Relaxed structures from a DFT study of interstitial Cl near the interface of amorphous Al2O3 on amorphous InGa3Zn2O8

They can include metastable forms and reference structures, such as a clean host or a free molecule. Learned potentials proposed many of the starting structures, and made any amorphous part.

A periodic cell (Al52ClGa30In10O158Zn20, charge -1), relaxed in r2SCAN:
271
Lattice="11 0 0 0 11 0 0 0 25.3497" pbc="T T T"
Ga 8.381 3.729 0.085
O 9.941 4.715 0.14
In 2.56 3.913 0.241
O 7.864 9.333 0.254
O 0.323 9.987 0.288
Zn 7.471 0.282 0.616
Zn 3.675 0.778 0.661
O 5.557 7.197 0.693
Ga 3.488 7.319 0.989
Ga 9.607 9.129 0.973
Ga 5.595 5.253 1.097
O 3.708 5.449 1.149
In 0.079 6.221 1.145
O 5.822 3.266 1.178
O 1.577 7.804 1.211
Zn 10.763 3.125 1.478
O 3.014 2.382 1.627
Cl 8.021 5.935 1.558
O 0.277 1.214 1.65
O 8.771 2.92 1.741
Zn 1.516 9.78 1.84
O 3.345 10.241 1.751
O 6.289 0.456 2.173
O 8.973 10.576 2.159
O 9.956 7.823 2.376
O 0.556 4.619 2.46
Ga 6.083 2.203 2.619
O 3.934 7.913 2.788
Ga 10.293 0.53 3.03
O 5.749 5.537 2.986
Zn 8.476 3.949 3.288
Ga 2.779 2.097 3.39
Ga 5.582 7.318 3.41
O 7.187 8.137 3.386
O 0.425 9.991 3.536
Ga 3.821 9.965 3.487
In 7.223 10.162 3.518
Zn 8.563 6.905 3.754
O 4.628 2.56 3.856
Ga 10.89 8.243 3.928
Zn 4.575 4.547 3.99
O 2.814 0.459 4.13
O 7.216 2.54 4.051
Ga 1.203 4.904 4.142
O 1.021 6.835 4.05
O 10.014 1.817 4.331
Zn 2.869 7.221 4.395
O 5.352 9.95 4.489
O 1.741 3.028 4.554
O 8.691 5.242 4.629
O 3.031 5.27 4.841
O 8.542 10.725 5.025
O 2.885 9.05 5.069
Zn 1.549 10.519 5.135
Ga 8.322 1.579 5.237
O 4.997 7.335 5.222
O 9.818 7.972 5.417
Ga 5.476 2.48 5.561
O 5.828 4.291 5.727
Zn 10.716 2.904 5.825
O 0.478 4.702 5.892
Ga 4.532 8.973 6.028
O 6.662 1.244 6.226
Zn 4.736 5.898 6.412
In 7.718 4.911 6.497
Zn 10.656 6.354 6.537
O 8.803 2.859 6.566
In 2.415 3.863 6.555
O 0.446 10.274 6.644
O 4.018 2.435 6.748
In 9.07 9.553 6.68
O 4.507 10.514 7.097
O 7.037 9.18 7.258
O 0.947 2.412 7.449
O 1.297 7.064 7.399
Ga 6.305 10.845 7.401
O 9.164 5.856 7.597
O 6.22 6.111 7.673
Ga 0.829 8.745 7.729
Zn 1.467 0.532 7.791
O 3.608 5.106 7.8
O 4.118 8.117 7.874
O 8.832 0.21 8.14
O 10.08 8.758 8.401
Ga 4.437 1.92 8.454
In 8.019 2.171 8.484
Zn 2.822 6.729 8.69
O 6.106 1.152 8.771
O 7.104 4.027 8.809
In 6.121 7.865 8.835
O 1.934 9.662 8.824
Ga 3.817 9.832 8.777
Ga 5.369 4.86 8.906
O 3.127 0.784 8.967
Ga 0.343 2.73 9.199
Zn 8.807 5.088 9.307
O 9.62 3.219 9.554
O 4.515 3.301 9.68
O 5.438 9.697 9.738
O 0.2 0.896 9.761
O 1.592 3.937 9.83
Ga 9.555 10.937 9.843
Ga 9.475 7.877 9.875
O 4.852 6.298 10.005
O 7.741 7.365 10.022
Zn 1.86 0.085 10.396
O 10.001 6.224 10.474
Zn 6.288 0.229 10.604
O 8.186 1.007 10.615
O 2.019 6.943 10.57
Ga 3.075 3.331 10.82
O 9.813 9.444 10.966
In 0.728 5.379 11.2
O 2.964 9.786 11.253
O 2.452 1.739 11.536
In 9.171 2.574 11.701
Zn 7.888 6.303 11.737
Ga 4.477 6.332 11.801
Ga 2.192 8.267 11.868
O 3.522 4.66 12.046
O 5.298 1.003 12.086
O 10.989 3.53 12.078
O 8.161 4.418 12.109
Zn 3.668 0.118 12.506
O 6.113 6.852 12.453
O 10.296 1.014 12.81
Ga 1.071 1.5 12.797
Ga 9.871 9.087 12.829
O 3.505 7.469 12.955
O 8.53 7.812 12.983
O 0.645 8.319 12.986
O 0.69 5.635 13.297
Ga 6.19 1.826 13.423
O 1.973 10.996 13.488
O 8.036 2.08 13.628
Ga 6.771 8.211 13.555
O 5.985 3.638 13.676
Zn 4.1 4.082 13.76
Al 7.823 4.067 13.814
O 6.593 10.008 13.781
Al 0.175 4.051 13.855
O 1.392 2.762 14.025
Al 0.734 7.058 14.271
O 9.724 9.991 14.429
Ga 9.452 0.906 14.581
O 9.538 4.011 14.571
O 7.507 5.576 14.782
Al 3.776 7.493 14.815
O 4.22 5.682 14.985
O 5.539 1.323 15.131
O 5.795 7.584 15.096
O 3.429 9.29 15.091
Al 2.049 10.44 15.142
O 2.124 6.813 15.266
O 10.365 7.256 15.324
Al 6.503 10.805 15.326
O 3.324 3.408 15.508
Al 5.89 5.758 15.617
Al 8.806 6.458 15.705
O 10.574 1.893 15.847
Al 1.513 2.494 15.803
O 0.853 4.287 15.821
Al 2.558 5.122 15.831
O 8.099 0.333 15.916
Al 9.982 8.968 15.937
O 2.324 0.935 16.024
O 0.711 9.626 16.029
O 8.304 8.179 16.077
Al 4.824 2.666 16.164
Al 9.849 3.537 16.362
O 5.854 4.095 16.476
O 5.789 9.76 16.522
Al 6.642 8.174 16.743
Al 4.122 9.329 16.758
O 8.159 2.837 16.925
O 9.053 5.156 16.912
O 4.107 7.609 16.989
O 6.748 6.329 17.174
Al 7.386 4.389 17.347
Al 8.043 1.179 17.484
O 4.377 1.896 17.642
O 2.661 5.28 17.576
O 2.934 10.172 17.611
O 1.631 2.564 17.747
Al 1.194 9.6 17.771
Al 2.749 0.996 17.9
Al 2.942 6.95 18.131
O 10.284 9.105 18.114
O 10.409 3.458 18.18
O 1.487 7.936 18.238
O 6.626 0.563 18.325
Al 1.308 4.325 18.348
O 9.471 0.821 18.464
Al 0.022 1.806 18.544
O 6.963 8.487 18.464
O 0.989 0.213 18.566
O 0.229 5.714 18.571
Al 9.581 5.036 18.941
Al 7.351 6.792 18.937
Al 10.851 7.412 18.983
O 7.629 4.705 19.072
O 9.095 6.826 19.082
Al 5.205 1.48 19.179
Al 9.576 10.264 19.344
Al 6.467 9.963 19.427
O 4.768 9.281 19.54
O 3.444 0.885 19.65
O 3.578 6.757 19.738
O 2.011 4.233 20.046
O 6.029 2.803 20.106
O 6.049 6.362 20.052
O 8.084 10.118 20.208
O 0.582 1.914 20.253
Al 1.129 0.156 20.466
Al 6.215 4.605 20.472
O 5.712 0.335 20.566
Al 5.003 7.782 20.567
O 2.198 9.706 20.568
O 9.908 4.686 20.683
O 0.272 7.456 20.703
Al 3.896 10.406 20.659
Al 3.066 5.474 20.806
O 10.57 10.332 20.764
Al 1.431 3.043 21.266
O 4.488 4.557 21.341
O 6.406 8.593 21.394
Al 6.643 1.602 21.46
Al 1.838 8.142 21.533
Al 0.214 5.777 21.61
O 8.334 2.14 21.677
O 3.743 8.226 21.846
Al 8.866 3.901 21.867
O 7.307 4.793 21.929
O 1.981 6.298 21.899
Al 7.731 9.569 21.872
O 2.833 2.402 22.189
O 1.15 0.391 22.256
O 0.679 4.093 22.405
O 4.027 10.899 22.494
Al 4.274 3.327 22.592
Al 10.746 10.189 22.588
O 7.134 0.076 22.748
O 9.214 9.04 22.715
O 5.76 2.394 22.785
Al 2.613 0.818 23.029
O 10.121 6.014 22.978
O 0.932 8.838 23.043
O 5.17 6.39 23.336
Al 8.777 1.619 23.386
Al 6.722 5.697 23.368
O 9.367 3.371 23.509
Al 4.327 7.884 23.456
Al 5.495 10.786 23.522
Al 9.403 7.465 23.579
O 10.104 0.508 23.827
O 7.708 7.064 23.989
Al 10.988 4.296 24.063
O 5.541 9.102 24.076
O 4.178 3.45 24.342
O 3.016 8.056 24.627
O 2.219 0.616 24.697
Al 5.834 2.651 24.699
O 6.771 4.442 24.659
O 7.686 1.909 24.812
Al 1.19 8.444 24.792
O 5.297 0.869 24.915
O 1.273 5.365 24.884
O 0.646 2.745 24.955
Al 6.691 8.132 25.043
O 10.36 7.782 25.051
Al 0.499 0.9 25.178

A periodic cell (Al52ClGa30In10O158Zn20, net moment 1 μB), relaxed in r2SCAN:
271
Lattice="11 0 0 0 11 0 0 0 25.3497" pbc="T T T"
Ga 8.151 3.582 0.045
O 7.915 9.4 0.19
O 0.288 9.904 0.298
Zn 3.615 0.569 0.642
In 2.642 3.934 0.581
Zn 7.555 0.309 0.744
O 3.841 5.617 0.651
O 5.692 7.316 0.761
Ga 5.648 5.34 0.88
Ga 3.546 7.444 0.962
Ga 9.602 9.074 0.952
O 5.835 3.186 1.119
Cl 8.482 5.756 1.163
O 1.596 7.78 1.197
O 3.029 2.145 1.624
O 8.826 2.829 1.551
Zn 10.8 2.856 1.556
In 0.223 6.24 1.552
O 0.341 0.997 1.748
O 3.369 9.958 1.673
Zn 1.477 9.79 1.89
O 6.307 0.436 2.229
O 8.987 10.528 2.176
O 9.935 7.84 2.423
Ga 6.114 2.215 2.624
O 10.763 4.426 2.683
O 2.439 4.667 2.664
O 5.788 5.43 2.796
O 3.941 7.724 2.835
Ga 10.294 0.397 3.163
O 7.221 8.058 3.162
Zn 8.802 3.821 3.258
Ga 2.851 1.998 3.422
Zn 8.505 6.738 3.45
Ga 5.643 7.191 3.375
Ga 3.858 9.765 3.432
Zn 4.193 4.607 3.46
In 7.248 10.077 3.532
O 0.455 9.901 3.617
O 4.654 2.617 3.823
O 0.929 6.683 3.806
O 7.353 2.595 3.932
O 2.908 0.299 4.046
Ga 1.104 4.61 3.965
Ga 10.858 8.176 4.025
O 10.033 1.845 4.301
Zn 2.748 7.03 4.336
O 5.385 9.768 4.435
O 8.713 5.269 4.534
O 1.785 2.871 4.628
O 2.929 8.844 5.034
O 8.647 10.708 4.969
O 3.375 5.332 5.131
Ga 8.309 1.579 5.182
Zn 1.693 10.41 5.164
O 5.332 7.262 5.251
Ga 5.457 2.548 5.523
O 10.026 8.005 5.62
O 0.548 4.68 5.793
Zn 10.748 2.848 5.891
O 5.988 4.231 5.862
O 6.602 1.168 5.991
Ga 4.582 8.826 6
Zn 4.827 5.797 6.337
In 7.837 4.905 6.408
O 8.809 2.817 6.548
In 2.454 3.883 6.542
Zn 10.752 6.301 6.571
O 4.013 2.423 6.719
In 9.141 9.608 6.723
O 0.587 10.289 6.676
O 4.493 10.443 6.991
O 7.1 9.232 7.249
Ga 6.272 10.86 7.26
O 1.37 7.033 7.438
O 0.976 2.459 7.479
O 9.242 5.769 7.584
O 6.248 6.106 7.625
Zn 1.511 0.576 7.793
O 3.73 5.087 7.822
O 4.192 8.072 7.83
Ga 0.883 8.724 7.755
O 8.951 0.273 8.119
Ga 4.455 1.937 8.426
O 10.145 8.795 8.444
In 8.06 2.205 8.504
O 6.143 1.166 8.638
Zn 2.909 6.721 8.712
Ga 3.854 9.817 8.704
In 6.173 7.89 8.813
O 3.169 0.757 8.916
O 7.15 4.067 8.921
Ga 5.425 4.847 8.931
O 2.007 9.577 8.888
Ga 0.387 2.753 9.241
Zn 8.832 5.132 9.343
O 9.661 3.24 9.565
O 4.553 3.278 9.683
O 5.456 9.717 9.688
O 0.266 0.908 9.773
O 1.645 3.969 9.83
Ga 9.607 10.97 9.84
Ga 9.524 7.91 9.911
O 4.902 6.315 9.986
O 7.797 7.322 9.963
Zn 1.924 0.064 10.387
Zn 6.298 0.26 10.542
O 10.073 6.258 10.47
O 8.2 1.042 10.571
O 2.12 6.942 10.605
Ga 3.116 3.342 10.826
O 9.81 9.484 10.983
In 0.786 5.405 11.211
O 3.016 9.807 11.303
O 2.476 1.755 11.52
In 9.182 2.607 11.698
Zn 7.883 6.333 11.743
Ga 4.472 6.371 11.78
Ga 2.219 8.299 11.886
O 5.328 1.039 12.044
O 3.551 4.682 12.038
O 0.018 3.55 12.067
O 8.189 4.459 12.111
O 6.113 6.909 12.422
Zn 3.699 0.161 12.519
O 10.304 1.049 12.803
Ga 1.083 1.538 12.777
Ga 9.881 9.118 12.844
O 3.516 7.482 12.972
O 8.529 7.851 12.969
O 0.656 8.343 12.987
O 0.71 5.657 13.308
Ga 6.2 1.866 13.395
O 1.985 0.045 13.483
Ga 6.767 8.251 13.543
O 8.045 2.115 13.614
O 5.997 3.678 13.664
Al 0.181 4.075 13.847
Zn 4.114 4.127 13.764
Al 7.835 4.102 13.811
O 6.584 10.046 13.767
O 1.39 2.785 14.031
Al 0.744 7.085 14.279
O 9.733 10.028 14.437
Ga 9.462 0.942 14.575
O 9.549 4.036 14.569
O 7.515 5.616 14.773
Al 3.778 7.517 14.813
O 4.224 5.712 15
O 5.535 1.365 15.105
O 5.792 7.621 15.088
O 3.422 9.316 15.089
Al 2.051 10.478 15.127
O 2.129 6.84 15.284
O 10.368 7.293 15.323
Al 6.497 10.847 15.307
O 3.327 3.442 15.508
Al 5.899 5.795 15.611
Al 8.806 6.499 15.703
Al 1.52 2.52 15.806
O 0.855 4.308 15.844
Al 2.562 5.149 15.847
O 8.092 0.377 15.899
O 10.577 1.918 15.865
Al 9.99 9.003 15.948
O 2.339 0.961 16.031
O 0.726 9.662 16.022
O 8.303 8.219 16.072
Al 4.834 2.706 16.153
Al 9.864 3.582 16.361
O 5.867 4.132 16.468
O 5.786 9.807 16.512
Al 6.637 8.217 16.73
Al 4.121 9.364 16.742
O 8.167 2.881 16.932
O 9.056 5.197 16.91
O 4.12 7.649 17.017
O 6.751 6.373 17.166
Al 7.392 4.434 17.345
Al 8.048 1.221 17.46
O 4.395 1.952 17.644
O 2.658 5.303 17.597
O 2.959 10.207 17.635
O 1.637 2.587 17.758
Al 1.215 9.635 17.757
Al 2.769 1.036 17.898
Al 2.941 6.978 18.137
O 10.273 9.126 18.074
O 10.412 3.487 18.182
O 1.486 7.968 18.221
O 6.625 0.619 18.312
Al 1.284 4.349 18.343
O 9.454 0.834 18.461
Al 0.013 1.822 18.517
O 6.944 8.54 18.454
O 0.986 0.234 18.561
O 0.211 5.744 18.565
Al 7.346 6.84 18.921
Al 10.848 7.443 18.949
Al 9.566 5.064 18.961
O 7.625 4.773 19.071
O 9.091 6.871 19.1
Al 5.221 1.548 19.186
Al 9.551 10.261 19.312
Al 6.467 10.058 19.379
O 3.485 0.936 19.646
O 4.8 9.354 19.602
O 3.535 6.795 19.77
O 6.031 6.421 20.041
O 6.053 2.907 20.095
O 1.94 4.272 20.084
O 0.543 1.918 20.241
O 8.064 10.092 20.197
Al 1.074 0.169 20.457
Al 6.235 4.691 20.485
O 5.801 0.455 20.599
Al 4.987 7.825 20.589
O 2.177 9.747 20.559
Al 3.856 10.46 20.648
O 9.918 4.686 20.688
O 0.3 7.485 20.667
O 10.535 10.32 20.74
Al 3.032 5.498 20.83
Al 1.357 3.051 21.26
Al 6.649 1.816 21.442
O 4.454 4.582 21.375
Al 1.825 8.16 21.523
O 6.359 8.57 21.512
Al 0.162 5.832 21.562
O 3.688 8.239 21.842
Al 7.722 9.524 21.845
O 8.332 2.319 21.949
O 7.294 4.877 21.967
O 1.917 6.268 21.955
Al 8.961 4.188 22.128
O 2.753 2.418 22.19
O 1.089 0.395 22.253
O 0.547 4.014 22.472
O 3.994 10.927 22.454
Al 4.18 3.359 22.629
Al 10.721 10.156 22.559
O 9.205 9.03 22.684
O 7.201 0.049 22.797
O 5.673 2.41 22.806
O 9.915 6.047 22.794
Al 2.56 0.817 23.027
O 0.9 8.819 23.031
O 5.1 6.434 23.345
Al 8.517 1.244 23.379
Al 6.66 5.791 23.355
Al 4.291 7.936 23.444
Al 5.469 10.797 23.466
Al 9.369 7.48 23.574
O 10.021 0.417 23.835
O 9.299 3.799 23.921
O 7.665 7.132 23.976
Al 0.067 3.993 24.144
O 5.499 9.143 24.073
O 4.014 3.357 24.387
O 2.979 8.112 24.604
O 2.145 0.519 24.678
Al 5.641 2.549 24.723
O 6.622 4.545 24.678
O 7.559 1.839 24.768
Al 1.147 8.411 24.789
O 5.189 0.8 24.883
O 10.367 7.701 25.041
Al 6.7 8.238 25.019
O 0.457 2.538 25.052
Al 0.438 0.732 25.207
O 0.893 5.062 25.288

A periodic cell (Al52ClGa30In10O158Zn20, charge -1), relaxed in r2SCAN:
271
Lattice="11 0 0 0 11 0 0 0 25.3497" pbc="T T T"
Ga 8.15 3.598 0.052
O 7.921 9.409 0.184
O 0.302 9.918 0.301
In 2.625 3.929 0.543
Zn 3.627 0.577 0.645
O 3.84 5.614 0.61
O 5.685 7.311 0.722
Zn 7.583 0.325 0.756
Ga 5.643 5.339 0.877
Ga 3.55 7.439 0.954
Ga 9.61 9.068 0.953
O 5.845 3.201 1.107
Cl 8.481 5.763 1.153
O 1.599 7.785 1.192
O 3.051 2.158 1.614
O 8.838 2.848 1.551
Zn 10.81 2.885 1.59
In 0.303 6.209 1.633
O 3.373 9.966 1.663
O 0.339 1.018 1.753
Zn 1.484 9.786 1.895
O 6.314 0.458 2.218
O 8.99 10.531 2.169
O 9.943 7.835 2.425
Ga 6.109 2.236 2.623
O 2.367 4.689 2.569
O 10.752 4.43 2.755
O 5.747 5.436 2.788
O 3.932 7.732 2.818
O 7.2 8.072 3.128
Ga 10.29 0.406 3.164
Zn 8.806 3.851 3.281
Ga 2.843 1.998 3.41
Zn 4.121 4.629 3.416
Zn 8.493 6.758 3.429
Ga 5.628 7.196 3.391
Ga 3.859 9.764 3.425
In 7.234 10.088 3.531
O 0.447 9.909 3.612
O 4.645 2.635 3.813
O 0.936 6.705 3.821
O 7.359 2.615 3.913
O 2.899 0.298 4.023
Ga 1.165 4.618 4.008
Ga 10.852 8.185 4.034
O 10.027 1.847 4.302
Zn 2.769 7.039 4.382
O 5.379 9.802 4.433
O 1.773 2.855 4.614
O 8.656 5.313 4.551
O 2.92 8.864 5.027
O 8.643 10.719 4.959
O 3.229 5.268 5.059
Ga 8.297 1.599 5.171
O 5.265 7.256 5.222
Zn 1.689 10.423 5.154
Ga 5.425 2.544 5.521
O 10.036 8.025 5.639
O 0.528 4.665 5.816
Zn 10.738 2.849 5.896
O 5.994 4.188 5.928
O 6.587 1.165 5.957
Ga 4.578 8.815 5.991
Zn 4.826 5.742 6.306
In 7.812 4.974 6.447
O 8.799 2.828 6.54
In 2.452 3.901 6.569
Zn 10.762 6.301 6.578
O 3.987 2.394 6.72
In 9.145 9.632 6.721
O 0.601 10.308 6.679
O 4.476 10.442 6.981
O 7.105 9.251 7.237
Ga 6.253 10.864 7.225
O 1.366 7.054 7.445
O 0.975 2.445 7.487
O 9.272 5.774 7.615
O 6.301 6.113 7.675
Zn 1.577 0.588 7.767
O 4.188 8.082 7.829
Ga 0.887 8.744 7.759
O 3.699 5.068 7.853
O 8.977 0.289 8.116
Ga 4.469 1.956 8.432
In 8.056 2.205 8.48
O 10.15 8.834 8.464
O 6.148 1.154 8.619
Zn 2.928 6.706 8.687
Ga 3.864 9.81 8.7
In 6.186 7.878 8.792
O 3.189 0.77 8.942
Ga 5.439 4.874 8.898
O 2.013 9.602 8.889
O 7.156 4.032 8.991
Ga 0.389 2.734 9.246
Zn 8.824 5.099 9.343
O 9.661 3.215 9.561
O 4.583 3.28 9.701
O 5.453 9.704 9.693
O 0.266 0.913 9.828
O 1.645 3.959 9.833
Ga 9.624 10.951 9.832
Ga 9.527 7.914 9.909
O 4.897 6.324 9.996
O 7.788 7.414 10.029
Zn 1.926 0.07 10.389
Zn 6.303 0.241 10.526
O 10.045 6.251 10.481
O 8.201 1 10.579
O 2.093 6.968 10.594
Ga 3.134 3.355 10.813
O 9.848 9.48 11.002
In 0.791 5.42 11.171
O 3.002 9.818 11.329
O 2.493 1.783 11.557
In 9.155 2.58 11.67
Zn 7.902 6.331 11.732
Ga 4.496 6.368 11.78
Ga 2.223 8.296 11.891
O 5.344 1.027 12.044
O 0.004 3.54 12.001
O 3.543 4.694 12.043
O 8.219 4.455 12.133
Zn 3.698 0.182 12.515
O 6.132 6.876 12.454
O 10.313 1.087 12.838
Ga 1.097 1.567 12.802
Ga 9.892 9.107 12.852
O 3.527 7.476 12.971
O 8.55 7.832 13.001
O 0.671 8.34 13.013
O 0.671 5.65 13.296
Ga 6.201 1.865 13.393
O 1.991 0.079 13.507
Ga 6.784 8.238 13.549
O 8.044 2.12 13.626
O 5.997 3.676 13.666
Al 0.101 4.063 13.718
Zn 4.116 4.137 13.761
Al 7.836 4.092 13.822
O 6.6 10.032 13.773
O 1.325 2.848 14.07
Al 0.742 7.067 14.283
O 9.744 10.026 14.443
Ga 9.472 0.943 14.59
O 9.567 4.038 14.588
O 7.525 5.602 14.789
Al 3.782 7.508 14.811
O 4.237 5.709 15.012
O 5.54 1.359 15.105
O 5.801 7.616 15.096
O 3.416 9.307 15.091
Al 2.052 10.482 15.139
O 2.133 6.808 15.276
O 10.378 7.285 15.341
Al 6.507 10.844 15.306
O 3.329 3.436 15.502
Al 5.908 5.791 15.619
Al 8.812 6.496 15.714
Al 1.496 2.522 15.839
O 8.099 0.374 15.904
O 10.581 1.912 15.893
Al 2.587 5.137 15.878
O 2.336 0.969 16.036
Al 9.997 8.999 15.953
O 0.728 9.662 16.034
O 0.887 4.293 16.073
O 8.309 8.216 16.081
Al 4.837 2.7 16.154
Al 9.89 3.585 16.385
O 5.871 4.125 16.474
O 5.789 9.806 16.51
Al 6.639 8.214 16.733
Al 4.125 9.366 16.74
O 8.174 2.876 16.933
O 9.06 5.192 16.919
O 4.129 7.654 17.021
O 6.756 6.37 17.172
Al 7.399 4.425 17.349
Al 8.055 1.218 17.467
O 4.399 1.946 17.645
O 2.716 5.313 17.623
O 2.959 10.209 17.629
O 1.642 2.551 17.8
Al 1.219 9.631 17.768
Al 2.773 1.034 17.91
O 10.277 9.116 18.081
O 10.399 3.474 18.211
Al 2.96 6.987 18.152
O 1.496 7.964 18.224
O 6.63 0.609 18.313
Al 1.267 4.357 18.25
O 9.459 0.828 18.468
Al 0.018 1.818 18.543
O 0.204 5.749 18.544
O 6.948 8.536 18.456
O 0.981 0.218 18.581
Al 7.349 6.838 18.927
Al 9.572 5.06 18.971
Al 10.852 7.438 18.951
O 7.627 4.769 19.074
O 9.091 6.868 19.113
Al 5.228 1.535 19.187
Al 9.562 10.258 19.318
Al 6.47 10.047 19.392
O 3.497 0.921 19.649
O 4.798 9.349 19.597
O 3.542 6.81 19.788
O 6.032 6.418 20.042
O 6.063 2.897 20.089
O 1.915 4.286 20.058
O 8.074 10.096 20.196
O 0.534 1.906 20.266
Al 1.072 0.161 20.472
Al 6.233 4.684 20.48
O 5.813 0.446 20.6
Al 4.991 7.823 20.599
O 2.172 9.739 20.555
O 9.922 4.686 20.697
O 0.308 7.475 20.667
Al 3.852 10.44 20.656
Al 3.023 5.488 20.81
O 10.535 10.314 20.754
Al 1.354 3.069 21.244
O 4.45 4.568 21.346
Al 6.66 1.807 21.44
Al 1.83 8.157 21.527
O 6.371 8.586 21.49
Al 0.174 5.826 21.571
O 3.694 8.275 21.844
Al 7.731 9.536 21.845
O 8.34 2.321 21.942
O 7.294 4.877 21.96
O 1.934 6.269 21.955
Al 8.957 4.184 22.127
O 2.749 2.422 22.171
O 1.099 0.379 22.264
O 0.56 4.026 22.476
O 3.997 10.941 22.453
Al 4.182 3.353 22.609
Al 10.726 10.156 22.575
O 9.206 9.038 22.688
O 7.208 0.062 22.792
O 5.679 2.412 22.793
O 9.924 6.052 22.801
Al 2.563 0.83 23.028
O 0.901 8.812 23.032
Al 6.657 5.798 23.345
O 5.099 6.443 23.281
Al 8.527 1.26 23.385
Al 4.293 7.942 23.444
Al 5.473 10.808 23.464
Al 9.371 7.486 23.577
O 10.028 0.432 23.841
O 9.297 3.793 23.913
O 7.662 7.14 23.962
Al 0.06 4.016 24.147
O 5.508 9.15 24.06
O 4.014 3.356 24.365
O 2.98 8.114 24.599
O 2.152 0.549 24.681
Al 5.648 2.56 24.714
O 6.618 4.55 24.659
O 7.562 1.85 24.768
Al 1.14 8.407 24.796
O 5.191 0.813 24.874
O 10.359 7.729 25.034
Al 6.709 8.249 25.015
O 0.471 2.568 25.067
Al 0.448 0.753 25.224
O 0.875 5.096 25.281
